DFT results

amorphous Ga12As7Se64.8S16.2; r2SCAN+D3 (remark: a learned potential made the glass); energy of formation -0.121 eV atom⁻¹
glassy Y0.45Si0.33Al0.22O1.665; DFT (r2SCAN) (remark: a learned potential made the glass); energy of formation -3.365 eV atom⁻¹
amorphous Si59La22Sr19 oxide; DFT (r2SCAN) (remark: a learned potential made the glass); energy of formation -3.194 eV atom⁻¹
glassy Si0.69Ta0.25Mg0.06O2.065; DFT (r2SCAN) (remark: a learned potential made the glass); energy of formation -2.914 eV atom⁻¹